{"formula": "Ti2CO", "case": "(110) film, about 8 Å thick, with Mn for the outermost Ti", "xc": "DFT-r2SCAN", "calculated band gap [eV]": 0.00}
{"formula": "ZrAu2Al (110)", "sg": "#225", "case": "slab thickness = 7.0 Å", "xc": "DFT-HSE06", "calculated band gap [eV]": 0.00}
{"formula": "MgNbCo2", "sg": "Fm-3m", "case": "(110) surface, 4.2 Å film", "xc": "HISS", "calculated band gap [eV]": 0.00}
{"formula": "Cs2LaAgI6", "sg": "#164", "xc": "DFT-HSE06", "calculated band gap [eV]": 3.39}